Computed values

1. La3Pd2CuIn3 [#157], neutral palladium-on-indium antisite defect, simulation box of 27 atoms: r²SCAN average displacement of first-nearest-neighbor atoms away from the defect site -0.028 Å, maximum host-atom displacement 0.107 Å
2. InGa6Sb7 [#1], neutral indium-on-gallium antisite defect (site 1 of 6), simulation box of 28 atoms: r²SCAN average displacement of first-nearest-neighbor atoms away from the defect site 0.133 Å, maximum host-atom displacement 0.143 Å
3. AlB3P4 [#160], neutral boron-on-phosphorus antisite defect (site 3 of 4), simulation box of 32 atoms: r²SCAN average displacement of first-nearest-neighbor atoms away from the defect site -0.125 Å, maximum host-atom displacement 0.201 Å
4. Zr6CoSe2 [#157], neutral zirconium vacancy (11-fold site), simulation box of 27 atoms: r²SCAN average displacement of first-nearest-neighbor atoms away from the defect site -0.042 Å, maximum host-atom displacement 0.146 Å
5. PbSnSe2 [P-1], neutral Pb vacancy, 32-atom cell: r²SCAN average displacement of first-nearest-neighbor atoms away from the defect site 0.091 Å, maximum host-atom displacement 0.184 Å
6. Cd6SSe4Te [#8], neutral tellurium-on-selenium antisite defect (site 1 of 4), simulation box of 36 atoms: r²SCAN average displacement of first-nearest-neighbor atoms away from the defect site 0.135 Å, maximum host-atom displacement 0.150 Å
7. YRh2Sn [#194], neutral tin vacancy, simulation box of 32 atoms: r²SCAN average displacement of first-nearest-neighbor atoms away from the defect site -0.102 Å, maximum host-atom displacement 0.117 Å
8. Pb5SSe3Te [#8], neutral lead-on-selenium antisite defect (site 3 of 3), simulation box of 30 atoms: r²SCAN average displacement of first-nearest-neighbor atoms away from the defect site 0.097 Å, maximum host-atom displacement 0.149 Å
9. Sc2ZrAlC [#123], neutral scandium vacancy, simulation box of 30 atoms: r²SCAN (remark: doubtful: the cell, or its vacuum, may be too small for this result) average displacement of first-nearest-neighbor atoms away from the defect site 0.044 Å
10. TeAsI [#11], neutral arsenic-on-iodine antisite defect, simulation box of 24 atoms: r2SCAN+D3(BJ) average displacement of first-nearest-neighbor atoms away from the defect site -0.356 Å, maximum host-atom displacement 0.438 Å
11. ThCoSb [#216], neutral thorium vacancy, simulation box of 48 atoms: r²SCAN average displacement of first-nearest-neighbor atoms away from the defect site -0.168 Å, maximum host-atom displacement 0.168 Å
12. NiCuSn2 [Pmma], neutral Ni vacancy, 32-atom cell: r²SCAN average displacement of first-nearest-neighbor atoms away from the defect site -0.086 Å, maximum host-atom displacement 0.318 Å
13. Zr3NO [#148], neutral zirconium vacancy, simulation box of 30 atoms: r²SCAN average displacement of first-nearest-neighbor atoms away from the defect site 0.127 Å, maximum host-atom displacement 0.209 Å
14. Ta3Nb5P8 [#8], neutral phosphorus-on-niobium antisite defect (site 2 of 5), simulation box of 32 atoms: r²SCAN average displacement of first-nearest-neighbor atoms away from the defect site 0.011 Å, maximum host-atom displacement 0.100 Å
15. Ca5SbP2 [I4/mcm], neutral Ca vacancy (3-fold site), 32-atom cell: r²SCAN average displacement of first-nearest-neighbor atoms away from the defect site 0.091 Å, maximum host-atom displacement 0.316 Å
16. La3VAlS7 [#173], neutral lanthanum vacancy, simulation box of 24 atoms: r²SCAN (remark: not the ground state) average displacement of first-nearest-neighbor atoms away from the defect site 0.058 Å, maximum host-atom displacement 0.207 Å